We ran r²SCAN on Cu2 P1 Se4 in I-42m and found that its enthalpy of formation is -0.18 eV atom⁻¹.
When H10 N2 O6 P2 in Pccn is calculated with r2SCAN+rVV10, the enthalpy of formation is -1.19 eV atom⁻¹.
We ran r2SCAN+rVV10 on Bi4 In1 in C2/m and found that its enthalpy of formation is 0.09 eV atom⁻¹.
When Sr2AsI in R-3m is calculated with r2SCAN+rVV10, the enthalpy of formation is -1.71 eV atom⁻¹.
When La4MgIn3 in I4/mmm is calculated with r²SCAN, the enthalpy of formation is -0.52 eV atom⁻¹.
We ran r²SCAN on Co1 Fe1 Rh2 in I-4m2 and found that its enthalpy of formation is -0.03 eV atom⁻¹.
We ran r2SCAN+rVV10 on AuSnSbTe3 in P21/m and found that its enthalpy of formation is -0.09 eV atom⁻¹.
When Sr4CuAg3 in Pmm2 is calculated with r²SCAN, the enthalpy of formation is -0.22 eV atom⁻¹.